Within DD-RSH-CAM, a Fe interstitial defect (Feᵢ) in γ-indium monoselenide [No. 160] (remark: a lower state may be missing; a charge may not be stable; this method missed its lab check on levels) is found to have a zero-phonon line for hole capture in charge state +1 of 1.20 eV, a Franck-Condon shift dFC for capture of a hole by a center of charge +1 of 0.18 eV, a ⟨ħω⟩ (h⁺ capture, initial q = +1) of 17 meV, a lower bound on the Huang–Rhys factor S for hole capture in charge state +1 of 10.5, a classical energy barrier for hole capture by multiphonon emission at charge +1 of 1.47 eV and a PL peak position for radiative hole capture by the +1 charge state of 1.02 eV.
Within DFT (PBEsol), an individual Re atom on the (111) surface of Au (remark: the same calculation in r2SCAN+rVV10 missed its lab check on metal adatoms) is found to have an energy of adsorption from the free atom (negative for stable adsorption) of -3.307 eV.
Within DD-r2SCAN, vanadium substituting for B in c-boron nitride (net spin 0 μB at charge +2 and 1 μB at charge +1) is found to have a (2+/1+) CTL above the VBM of 0.52 eV and a (2+/1+) CTL below the CBM of 6.16 eV.
The Al–Cu complex (AlZn–CuZn) in wurtzite zinc(II) oxide (charge 0, C1 symmetry, local vibrational mode: the 7th highest of 7, in a phonon gap) was studied in DFT (r2SCAN) (remark: its lab check passed, but had no case like this; the structure may be metastable in r2SCAN), where its mode frequency (harmonic) equals 311 cm⁻¹.
a single Mn atom inserted into an amorphous SiN:H network with 20 at.% H (charge +1, Fermi level at mid-gap, mean over cells' lowest sites) was studied in PBEsol on r2SCAN geometries (remark: not checked against measurements; the glass is a bond-switching model; charge or spin leaves the guest in some cells; an electronic state is unsure; the guest binds to a flaw of the glass in some cells; this method may prefer other sites), where its solution energy referenced to bulk Mn equals 2.06 eV and its solution energy relative to a free Mn atom equals -2.49 eV.
Within hybrid DFT (HSE06), the Al–Al complex (AlSi–AlSi) in sinoite (disilicon dinitride oxide) (in its lowest form at each charge) (remark: one charge would lose its carrier to a band; not checked against measurements) is found to have a (1+/0) CTL above the VBM of 0.00 eV, a shift per unit pressure of the (+1/0) defect level measured from the valence band edge, ET − EV of 11 meV/GPa and a d[EC − ε(+1/0)]/dP of 46 meV/GPa.
A Ti atom (bonded to 4 I, and to Si of the surface) of intact adsorbed TiI4 on bare Si(100) p(2×2) surface with tilted dimers (coverage 0.85 per nm²) was studied in PBEsol ΔSCF on r2SCAN+rVV10 geometries (remark: its lab check passed, but had no case like this; its calibration, in a metal, may not carry over; at best metastable, as a reacted form is lower; less sure, as electrons probably drifted into a level that the hole pulls down; about the mean of a spin-split line; less sure for a transition metal in a compound), where its binding energy Eb of the titanium 2p3/2 level with respect to the vacuum level of the surface without adsorbates (calibrated to one measured line) equals 459.87 eV.
rhombohedral (R3m) InGaZnO₄ in which 6.25% of the Zn is replaced by Ta ([Ta] = 7.7×10²⁰ cm⁻³) (crystal with Ga and Zn in separate layers, periodic array of neutral dopants, at the undoped r2SCAN lattice, site symmetry m, no spin-orbit coupling) was studied in TASK on r2SCAN geometries (remark: not checked against measurements), where its EF relative to the CB edge (undoped host, equal number of excess electrons, jellium countercharge) equals 1.669 eV.
Within PBEsol on r2SCAN geometries, vacancy-mediated La diffusion in titanium monocarbide [No. 225] (on Ti's site, paired with a vacancy of Ti) (remark: the same calculation in r2SCAN missed its lab check; a lower path may be missing) is found to have an extrinsic diffusion activation energy (fixed vacancy concentration) of 1.93 eV.
Within PBEsol on r2SCAN+rVV10 geometries, perovskite SrZrO₃:Y,Ta (1 Y_Zr + 1 Ta_Zr per 8 f.u.) (lowest arrangement found, stress-free, space group P-1, pseudocubic axes a ≤ b ≤ c) (remark: not checked against measurements) is found to have an a-axis Born effective charge averaged over the O atoms of -2.77 e, a mean O BEC along b of -2.78 e and a mean oxygen Born dynamical charge along c of -2.79 e.
Within RPBE//r2SCAN+rVV10, the reaction O-H* + MoCl5 → O-MoCl4* + HCl (first ligand exchange) on hydroxylated m-HfO₂(1̄11) with 2.3 terminal and 2.3 bridging OH groups per nm² (1.31 nm² cell) (remark: r2SCAN+rVV10 missed its lab check on barriers; a higher saddle may lie on the way; a lower path may exist; other bonds change too) is found to have a transition-state energy relative to the adsorbed state of 1.25 eV.
Within r2SCAN ΔSCF on r2SCAN+rVV10 geometries, a C atom (bonded to H, N and C; one of 2 alike) of intact adsorbed pyridine on a-Ta₂O₅ functionalized with OH at 4.7 groups/nm² (coverage 0.79 per nm²) (remark: not checked against measurements; one small patch, and a learned potential made the glass; the surface is metastable, as it has a lower form) is found to have a C 1s CLBE shift referenced to the C bonded to H, N and C in the free pyridine molecule of -0.91 eV, an initial-state part of the C 1s shift (relative to C bonded to H, N and C in gaseous pyridine) of 0.44 eV and a final-state (screening) part of the C 1s shift (relative to C bonded to H, N and C in gaseous pyridine) of -1.35 eV.
Within r2SCAN+rVV10, an individual Sn atom on the (100) surface of Ag is found to have a nearest Ag neighbor distance in the transition-state geometry of the most favorable hop of 2.63 Å, an adatom z coordinate at the saddle point of the easiest hop, with the clean surface's topmost atom at z = 0 of 2.02 Å, a q_Bader at the saddle point of the easiest hop of 0.31 e and an adatom local spin magnetic moment, magnitude, by Hirshfeld analysis at the saddle of the minimum-barrier hop of 0.00 Bohr magnetons.
Within DD-PBE0 on HSE06 geometries, the Li–Mg complex (LiZn–MgZn) in IGZO [No. 10] (Ga and Zn ordered in rows, charge 0, spin 1/2, about C1 symmetry, nucleus: O with 1 Ga at 1.91 Å, 1 Li at 2.03 Å and 1 Zn at 2.03 Å, with the most spin) is found to have an isotropic part of the ¹⁷O hyperfine tensor of -49.9 MHz, an A_dip(¹⁷O) (A∥ = A_iso + 2A_dip) of -127 MHz, a ¹⁷O nuclear quadrupole coupling e²Qq/h of -13.8 MHz and a spin-up minus spin-down electron count in the atom's Voronoi cell of 0.843 electrons.
An O atom (neighbours Zn at 1.95 Å (which has 4 O), Zn at 1.97 Å (4 O), In at 2.14 Å (5 O), In at 2.28 Å (4 O); 3.15 Å from the defect) at an O vacancy (charge 0; the missing O was bonded to 3 In and 1 Zn; nearest metals In at 2.0 Å, Zn at 2.4 Å, In at 2.5 Å, In at 2.5 Å and In at 3.0 Å) in a-In–Ga–Zn–O with cation ratio In:Ga:Zn = 1:3:6 (1 eV broadening, energy scale calibrated to ZnO's measured peak) was studied in r2SCAN with a full core hole (remark: not checked against measurements; a learned potential made the glass; it may ionize in a larger cell), where its O K-edge absorption intensity at the top of peak 1 of 3 (as a cross section) equals 0.77 Mb, its O K-edge absorption cross section at the 2nd of 3 peaks equals 0.95 Mb and its O K-edge absorption cross section at the 3rd of 3 peaks equals 0.33 Mb.
A Zn atom (bonded to 3 O at 1.86 to 1.93 Å; 2.6 Å from the defect's centre; 1.1 Å into the amorphous InGaZn4O7 from the interface) at an O vacancy (charge +2; 2.2 Å into the amorphous InGaZn4O7 from the interface) in a stack of all-amorphous Al₂O₃-on-InGaZn₄O₇ stack was studied in r2SCAN ΔSCF on HSE06 geometries (remark: atoms' shifts narrowly missed their lab check; one small model of the interface), where its ΔEB(Zn 2p) relative to the same atom in the defect-free system equals 1.31 eV.
An O atom (bonded to 1 In and 2 Ga; 3.10 Å from the defect) at an O vacancy (charge 0; the missing O was bonded to 1 In and 2 Ga; nearest metals In at 1.7 Å, Ga at 1.8 Å, Ga at 2.8 Å, Ga at 3.1 Å and In at 3.3 Å) in In-Ga-O in the amorphous phase (In:Ga at. ratio 1:2) was studied in DFT (r2SCAN) (remark: such values missed their lab check; a learned potential made the glass; includes a lasting rearrangement of the glass), where its ¹⁷O quadrupolar coupling constant C_Q equals 4.27 MHz and its EFG asymmetry parameter η equals 0.64.
The Cl–P complex (ClC–PSi) in 4H-silicon carbide (in its lowest form at each charge) was studied in DFT (r2SCAN) (remark: not checked against measurements), where its (1+/0) CTL above the VBM equals 2.05 eV, its shift per unit pressure of the (+1/0) defect level measured from the valence band edge, ET − EV equals 5 meV/GPa and its d[EC − ε(+1/0)]/dP equals -3 meV/GPa.
H on Te's site in ZnTe [F-43m] (charge +1, H relaxed off the site, like an interstitial beside a vacancy, no free-carrier scattering) was studied in r2SCAN + T-matrix and Boltzmann transport (remark: this method missed its lab check on dopants that give free carriers; the defect's scattering is probably a little low), where its lattice thermal conductivity (LTC) with 1 × 10^17 defects/cm^3 at T = 300 K equals 18.0 W/(m K), its phononic thermal conductivity at 300 K with 1 × 10¹⁸ defects per cubic centimeter equals 17.7 W/(m K), its 300 K lattice thermal conductivity at a defect density of 1E19 cm-3 equals 14.8 W/(m K), its κL at 300 K with 1 × 10²⁰ defects/cm³ equals 7.22 W/(m K) and its lattice thermal conductivity at 300 K for a defect concentration of 1 × 10²¹ cm⁻³ equals 2.38 W/(m K).
A free-standing (001) slab, 1.14 nm thick, of tantalum phosphide [No. 109] (8 atomic layers, unlike faces with the top one Ta-terminated, with 9 H atoms/nm² adsorbed in an ordered layer on the top face, 300 K, current along the less conductive in-plane <100> axis) was studied in PBEsol on rescaled r2SCAN geometries (remark: not checked against measurements), where its ballistic-limit G/W equals 4.71 G₀/nm, its Sharvin conductance per unit cross section GSh/A equals 0.322 ×10¹⁵ S/m², its bulk-normalized ballistic conductance per area equals 6.32 and its fraction of bulk conductivity at the same constant scattering time equals 3.56.
The N–N complex (NO–NO) in theta-aluminium oxide (charge +1, spin 1/2, on the O site with 3 Al at a mean 1.79 Å and the O site with 3 Al at a mean 1.79 Å, about C2h symmetry, nucleus: Al with 5 O at 1.85 to 2.00 Å and 1 N at 2.04 Å, 2.04 Å from the atom with the most spin, mean of 2 alike) was studied in hybrid DFT (HSE06) (remark: this charge is never the stable one; the isotropic part lacks core polarization), where its isotropic ²⁷Al HFCC equals -11.6 MHz and its axial part b of the aluminum-27 hyperfine interaction (A∥ = A_iso + 2b) equals 0.48 MHz.
Within optB88-vdW on rev-vdW-DF2 geometries, an ordered monolayer of the phosphonic acid C12H11O3P (R-PO(OH)2 → RPO3H* + H*, R = biphenyl-4-yl, H* on a surface anion) on unpassivated (110) face of rutile-structured TiO₂ (3.49 molecules per nm², 2 per cell) (remark: this kind of calculation missed its lab check; sensitive to the slab's thickness; such changes were mostly too negative; protons moved, so the layer isn't quite the equation's product) is found to have a surface-dipole contribution to the work function change on coating (vacuum-level step, no band bending) of -1.79 eV.
the reaction SiF2I* → SiF2* + I* on Co/Si-terminated CoSi2(110) was studied in rev-vdW-DF2, where its length of the breaking Si-I bond in the transition state equals 3.63 Å, its magnitude of the TS imaginary frequency with the slab atoms held fixed equals 28 cm⁻¹, its net Bader charge of the adsorbate at the transition state equals -0.10 e and its ZPE correction to the forward barrier equals -0.01 eV.
The reaction O-AlMe(OiPr)* + H2O → O-Al(OH)(OiPr)* + CH4 (co-reactant's ligand exchange; following O-H* + AlMe2(OiPr) → O-AlMe(OiPr)* + CH4; the grafted Al is bonded to two O of the surface) on hydroxylated monoclinic ZrO2(-111), with 4.5 bridging OH per nm² (1.33 nm² cell) was studied in r2SCAN+rVV10, where its length of the new aluminum–oxygen bond in the reaction product equals 1.75 Å.
Within HSE06 (partly with r2SCAN force constants) + T-matrix and Boltzmann transport, Sr substituting for Ga (SrGa) in beta-gallia [No. 12] (octahedral Ga site, charge -1, no free-carrier scattering, 1e20 defects/cm³) (remark: the same calculation in r2SCAN missed its lab check on dopants that give free carriers; the defect's scattering is probably a little low; the longest shear waves are probably too slow) is found to have a mean defect scattering rate of 1 THz phonons of 0.58 ns⁻¹.
Within ωB97M-V/SMD//B3LYP-D4, aqueous Ga-N scission with F⁻ as the etching species (GaF₂(H₂O)-NHGa(OH)₂(H₂O) cluster for GaN) (3 further explicit waters, etchant at 1 mol/L, a path on which the metal first binds the new group) (remark: this method missed its lab check; includes the metal's uptake of water; the metal may hold too few waters; forms with a further bridge, which can be much lower, were left out) is found to have a Gibbs energy change ΔG for forming the prereaction complex from the separated reactants at 25 °C of -8.6 kJ mol⁻¹, a relative Gibbs energy of TS1 (Ga-F formation, 25 °C, separated reactants taken as zero) of 6.6 kJ mol⁻¹, a ΔG(INT) relative to isolated reactants (bond unbroken, new metal-bound group other than H₂O, T = 25 °C) of -20.4 kJ mol⁻¹, a Gibbs free energy of TS2 (Ga–N bond cleavage) relative to the separated reactants at 25 °C of 40.2 kJ mol⁻¹ and a G(product complex) − G(separated reactants) at 25 °C of -30.6 kJ mol⁻¹.
An O atom (bonded to 3 In and 1 Zn; 3.17 Å from the defect) at an O vacancy holding two H (charge +2; as one H on metal and a hydroxyl; the missing O was bonded to 1 In and 2 Zn; nearest metals Zn at 1.7 Å, In at 2.1 Å, Zn at 2.5 Å, In at 3.4 Å and In at 3.5 Å) in In-Zn-O in the amorphous phase (In:Zn at. ratio 2:1) was studied in HSE06 on r2SCAN geometries (remark: such values missed their lab check; a learned potential made the glass), where its ¹⁷O quadrupolar coupling constant C_Q equals 2.96 MHz.
Within DFT (r2SCAN), Cl migration by the interstitial mechanism in Ti2N [P42/mnm] (at rest Cl takes a site of N and pushes that atom out, at the highest saddle for diffusion along [001], Cl next to 8 Ti and 4 N) is found to have a QTAIM atomic charge q(Cl) of -1.00 e and a Bader atomic volume of chlorine of 15.7 Å^3.
Randomly distributed substitutional F on Rh sites in rhodium aluminide [No. 221] (11.8 per 100 lattice sites, or 24% of the Rh sites, atoms at rest, averaged over directions) was studied in LDA + Kubo-Greenwood on PBEsol geometries (remark: the lattice partly rebuilt itself on relaxing), where its electrical resistivity in the T → 0 limit equals 170 μΩ-cm and its ratio of residual resistivity ρ0 to defect content equals 14 μΩ cm per % of sites.
Ag_i in a-C:H with 36 at.% H (mean over cells' lowest sites) was studied in PBEsol on r2SCAN geometries (remark: not checked against measurements; the glass is a bond-switching model; charge or spin leaves the guest in some cells; an electronic state is unsure), where its (1+/0) CTL above the VBM equals 1.19 eV and its (0/1-) CTL above the VBM equals 1.76 eV.
An N atom (in H3N2; bonded to H and N, and to 2 Ta of the surface) of the adsorbed product of the step N2H4 → NHNH2* + H* (N2H4 dissociates at a bond to H) on pristine tantalum (110) substrate (coverage 0.81 per nm²) was studied in PBEsol ΔSCF on r2SCAN+rVV10 geometries (remark: the product may have lower forms), where its N 1s BE (vs. EF, one-point calibration to experiment) equals 399.34 eV.
A C atom (in C5O5W; bonded to O and W, and to 3 Ru of the surface) of the adsorbed product of the step W(CO)6 → W(CO)5* + CO* on pristine ruthenium (0001) substrate (coverage 0.99 per nm²) was studied in PBEsol ΔSCF on r2SCAN+rVV10 geometries (remark: its lab check passed, but had no case like this; the product may have lower forms), where its C 1s BE (vs. EF, one-point calibration to experiment) equals 285.51 eV.